Calculated properties

r²SCAN+rVV10 predicts that Pb2PoTe in R-3m has a static dielectric constant of 433.6.
r²SCAN predicts that Mg₅Rh₆As₆ in Im3̄m has a density of 7.12 g/cm³, an energy above competing phases of 37 meV/atom, a cohesive energy of 4.11 eV/atom and a states at Fermi level of 0.32 per eV per atom.